Computed values

Formula  Space group  Case  Method  Vertical distance above the unrelaxed terrace plane [angstrom]  Shortest Pt-Cu interatomic distance [angstrom]
copper  Fm-3m  solute Pt on the (111) surface, (557) vicinal, no reconstruction, ⟨110⟩/{100} steps, terrace width 12.4 Å, Pt terrace adatom (hcp hollow), Pt–Pt separation 7.6 Å along the step direction  PBEsol  1.82  2.40